Boltzmann equation in r²SCAN, with Cl's mass set to 111.2 run on Ca2 Cl1 N1 (R-3m), temperature: 300, grain: 20, mass of: Cl, mass: 111.2 finished: mean lattice thermal conductivity in grains of 20 nm at 300 K by the Boltzmann equation in r2SCAN, with one element's mass changed = 2.80 W/(m K)
Boltzmann equation in r²SCAN, with Sr's mass set to 40.1 run on SrCaP2 (P-62m), temperature: 300, grain: 20, mass of: Sr, mass: 40.1 finished: mean lattice thermal conductivity in grains of 20 nm at 300 K by the Boltzmann equation in r2SCAN, with one element's mass changed = 3.53 W/(m K)